First-principles data

Formula	Space group	Method	Remark	Speed of sound (shear waves, polycrystal) [km s⁻¹]	Debye temperature (elastic) [K]
MnPd<sub>5</sub>	P-62m, hexagonal	GGA-PBEsol	not the ground state	2.167	298.4
Sr<sub>4</sub>PbTe<sub>3</sub>Se<sub>2</sub>	Cm, monoclinic	SevenNet-l3i5 (machine-learned potential)	-	1.769	179.2
ScMoN<sub>3</sub>	Cmcm, orthorhombic	GGA-PBEsol	-	3.642	532.6
HgPb<sub>2</sub>Br<sub>4</sub>	C2/m, monoclinic	rev-vdW-DF2	-	0.831	81.55
CrPt<sub>4</sub>	I4/m, tetragonal	GGA-PBEsol	not the ground state	2.452	335.7
ordered In<sub>0.8</sub>Ga<sub>0.2</sub>P<sub>0.8</sub>As<sub>0.2</sub>	I-4m2, tetragonal	GGA-PBEsol	-	2.622	298.5
Cs<sub>2</sub>RbBi<sub>3</sub>Te<sub>2</sub>SSe<sub>3</sub>	P1, triclinic	GGA-PBEsol	-	1.649	168.5
MgVCl<sub>6</sub>	R-3, rhombohedral	GGA-PBEsol	-	2.760	327.7
Fe3CoB2	Fmm2	MACE-MPA-0 (machine-learned potential)	-	4.443	706.9
Cd2MgSeTe2	Imm2	r²SCAN	-	1.717	180.5
BaSrZnB<sub>2</sub>O<sub>6</sub>	Cm, monoclinic	GGA-PBEsol	-	2.745	400.2
BaAlGa<sub>2</sub>Si	I4mm, tetragonal	HSE	-	2.612	307.0
Ag8SnGe3	P1	SevenNet-l3i5 (machine-learned potential)	-	0.863	110.0
CaBiSbF<sub>8</sub>	Cm, monoclinic	rVV10	-	1.846	247.0
ordered Y<sub>2</sub>Si<sub>0.5</sub>Ge<sub>1.5</sub>O<sub>7</sub>	Pm, monoclinic	GGA-PBEsol	-	3.334	466.3
V<sub>5</sub>Cr<sub>3</sub>	R32, rhombohedral	SevenNet-0 (machine-learned potential)	-	2.551	369.1
In3GaS4Te2	Cm	GGA-PBEsol	-	1.647	175.6
ordered LaSb<sub>0.75</sub>As<sub>0.25</sub>	Pm-3m, cubic	LDA	-	2.313	242.3
ordered SnSi<sub>0.5</sub>Ge<sub>0.5</sub>Se<sub>3</sub>	R3, rhombohedral	MACE-MPA-0 (machine-learned potential)	-	1.651	188.1
Mg<sub>2</sub>Hg<sub>4</sub>Se<sub>3</sub>S<sub>3</sub>	P1, triclinic	GGA-PBEsol	-	1.541	174.6
Sr6STeSe4	C2/m	GGA-PBEsol	-	2.486	263.3
Ag2CdSnSe3S	Pm	PET-OMAD-S (machine-learned potential)	-	1.265	143.4
TaAu<sub>4</sub>	C2/m, monoclinic	r²SCAN	-	1.153	150.9
Mo<sub>2</sub>RhNi	Pmmm, orthorhombic	r²SCAN	-	3.410	473.0
Nb<sub>2</sub>Co<sub>3</sub>Ni<sub>3</sub>	C222, orthorhombic	MACE-MPA-0 (machine-learned potential)	-	3.382	485.2
Ag<sub>2</sub>InScSe<sub>3</sub>S	P1, triclinic	GGA-PBEsol	-	1.404	160.0
ordered AgAlTe<sub>0.5</sub>Se<sub>1.5</sub>	C2, monoclinic	PET-MAD-S 1.6+D3(BJ) (machine-learned potential)	-	1.779	202.6
ordered Cd<sub>0.25</sub>Hg<sub>0.75</sub>S<sub>0.75</sub>Te<sub>0.25</sub>	Pmn2<sub>1</sub>, orthorhombic	GGA-PBEsol	-	1.434	160.0
Sn<sub>3</sub>GeRuP<sub>4</sub>	P1, triclinic	PET-MAD-S 1.6 (machine-learned potential)	-	3.110	371.7
ordered Cd<sub>0.8</sub>Hg<sub>0.2</sub>Te	Imm2, orthorhombic	GGA-PBEsol	-	1.505	155.1
V<sub>10</sub>NiPt	P-1, triclinic	GGA-PBEsol	-	3.037	433.7
InGa<sub>5</sub>NPSb<sub>4</sub>	Pmm2, orthorhombic	GGA-PBEsol	-	2.438	278.9